Simulation summary

## Nb3Co2Rh (space group Cm), at 12 GPa
optPBE-vdW results
density of states within about 0.4 eV of the Fermi energy: 1.067 states/eV per atom

## Ta3Nb4Fe (space group P4/mmm), spins alternating (110) planes
OFR2 results
density of states within about 0.4 eV of the Fermi energy: 1.131 states/eV per atom
maximum local spin moment: 1.182 μB